Sr2PdPt3As4 in P-4m2, No. 115 | r²SCAN | electrons per atom (filled shells, Pd 4d) 9.3 | band centre from the Fermi level (filled shells, Pd 4d) -3.08 eV | electrons per atom (filled shells, Pt 5d) 9.0 | band centre from the Fermi level (filled shells, Pt 5d) -3.69 eV | electrons per atom (filled shells, As 4s) 1.7 | band centre from the Fermi level (filled shells, As 4s) -11.49 eV